First-principles data

| compound | space group | system | theory | remark | mean electron effective mass [m_e] | observed |
|---|---|---|---|---|---|---|
| Pb3Nb2SnO9 | Pm | - | DFT-r2SCAN | doubtful | 1.70 | - |
| Ge2SiN4 | Pm | +2.4% shear strain between [001] and [010] | DFT-PBE | - | 0.35 | - |
| MgScGaO4 | R3m | [0001] axis strained uniaxially by +4.5% | DFT-PBE | - | 0.40 | - |
| beta-GaSe | P63/mmc | - | PBE+D3(BJ) | - | 0.11 | electron mass = 1.6 m_e (hexagonal, along c) |